We ran PBE+D3(BJ) on InGaSSe (space group P3m1) and found that its lowest optical phonon at the zone centre (negative if imaginary) is 21.33 cm⁻¹.

We ran PET-OMAD-S (machine-learned potential) on cubic CsPbBr3 (space group Pm-3m) and found that its lowest optical phonon at the zone centre (negative if imaginary) is -26.91 cm⁻¹.

We ran LDA on zinc-blende GaSb (space group F-43m) (+0.8% biaxial strain in the (110) plane) and found that its lowest optical phonon at the zone centre (negative if imaginary) is 223.8 cm⁻¹.

When ZnSnO2 (space group P4mm) is calculated with PBE+D3(BJ), the lowest optical phonon at the zone centre (negative if imaginary) is 144.5 cm⁻¹, the mean electronic relative permittivity is 6.164 and the long-wavelength refractive index (mean over directions) is 2.483.

When TaNbN2 (space group P4/mmm) is calculated with SevenNet-l3i5 (machine-learned potential), the lowest optical phonon at the zone centre (negative if imaginary) is -170.3 cm⁻¹.

We ran PET-OMAD-S (machine-learned potential) on Pd2ZnBi (space group Fm-3m) and found that its lowest optical phonon at the zone centre (negative if imaginary) is 79.17 cm⁻¹.

We ran PBEsol on a 2D sheet of Pd5AlI2 (+0.75% in-plane uniaxial strain perpendicular to the shortest lattice vector) and found that its lowest optical phonon at the zone centre (negative if imaginary) is 59.78 cm⁻¹.

We ran Stillinger-Weber (force field) on CdHgSTe (space group P3m1) and found that its lowest optical phonon at the zone centre (negative if imaginary) is 55.76 cm⁻¹.

When hexagonal GaN (+2.4% strain along the [1-100] axis, no transverse cell relaxation) is calculated with Stillinger-Weber (force field), the lowest optical phonon at the zone centre (negative if imaginary) is 170.7 cm⁻¹.

When CrTiCN (space group R3m) is calculated with PET-OMat-S (machine-learned potential), the lowest optical phonon at the zone centre (negative if imaginary) is 138.2 cm⁻¹.

When RbLi2CaSe4 (space group I4mm) is calculated with PET-OMat-S (machine-learned potential), the lowest optical phonon at the zone centre (negative if imaginary) is 43.94 cm⁻¹.

When RbKNb2O6 (space group P4/mmm) is calculated with PBEsol, the lowest optical phonon at the zone centre (negative if imaginary) is -224.2 cm⁻¹.

We ran PET-OMat-S (machine-learned potential) on CoAuZn2 (space group P4/mmm) and found that its lowest optical phonon at the zone centre (negative if imaginary) is 97.40 cm⁻¹.

We ran GFN1-xTB (tight binding) on a 2D sheet of ZrSSe (+2% in-plane biaxial strain) and found that its lowest optical phonon at the zone centre (negative if imaginary) is 111.7 cm⁻¹.

We ran SevenNet-0+D3(BJ) (machine-learned potential) on KLaZr2O6 (space group Amm2) and found that its lowest optical phonon at the zone centre (negative if imaginary) is -40.30 cm⁻¹.

When MgHgI4 (space group P-4m2) is calculated with PBE+D3, the lowest optical phonon at the zone centre (negative if imaginary) is 16.52 cm⁻¹.

We ran PBE on a 2D sheet of Sb2S3 and found that its lowest optical phonon at the zone centre (negative if imaginary) is 50.31 cm⁻¹.

We ran SevenNet-0 (machine-learned potential) on MgCuZn2O4 (space group P-42m) and found that its lowest optical phonon at the zone centre (negative if imaginary) is 91.03 cm⁻¹.

When PbAlS2F (space group P4/mmm) (+4.5% [001]/[100] shear strain) is calculated with PBEsol (remark: doubtful), the lowest optical phonon at the zone centre (negative if imaginary) is -46.71 cm⁻¹.

When TiMoN2 (space group P63/mmc) is calculated with PBEsol, the lowest optical phonon at the zone centre (negative if imaginary) is 133.1 cm⁻¹.

When CdHgTe2 (space group R3m) is calculated with PET-OMat-S (machine-learned potential), the lowest optical phonon at the zone centre (negative if imaginary) is 24.17 cm⁻¹.

When Pd4Pt2Si3 (space group Amm2) is calculated with PET-OMat-S (machine-learned potential), the lowest optical phonon at the zone centre (negative if imaginary) is 48.32 cm⁻¹.

When BaCaHfTiO6 (space group I-4) is calculated with MACE-MPA-0 (machine-learned potential), the lowest optical phonon at the zone centre (negative if imaginary) is -90.04 cm⁻¹.

When Sc2LaAlO6 (space group R3) is calculated with PBE, the lowest optical phonon at the zone centre (negative if imaginary) is 73.01 cm⁻¹.